Computed values

rhombohedral RuIrSi4 in R-3m, No. 166, (11-20) facet, 8.0 Å film by PBE => N(E) within ~0.2 eV of E_F 0.604 states/eV per atom
trigonal TiTaAlC in P-3m1, No. 164, silicon at the aluminum position, 1 in 8 by optB86b-vdW (remark: doubtful: it includes the strain energy of another functional's geometry) => substitution energy E_sub -0.17 eV
Cd2SeTe in R3m, (11-20) surface, 4.5 Å film by PBE => ionization energy 5.48 eV
TiZrO4 in P-421m, (100) surface, 9.5 Å film by rigid-ion Morse (force field) => surface formation energy 2.12 J/m2
cubic PbGe in F-43m, No. 216, (110) facet, 6.8 Å film by PBE => N(E) within ~0.2 eV of E_F 0.422 states/eV per atom
t-hafnium dioxide, yttrium at the hafnium position, under +0.75% of biaxial strain in the (001) plane, 1 in 8 by PBE => a-axis lattice constant 3.616 Å, length of lattice vector c 5.247 Å, average of the 4 shortest interatomic distances from the doping site 2.281 Å, change in average atomic volume 0.630 %
wolframite InTaO4 in P2/c, (010) surface, 5.8 Å film by PBEsol => surface formation energy 0.85 J/m2
InSb, (100) film, about 12 Å thick by RPBE => work function φ 4.02 eV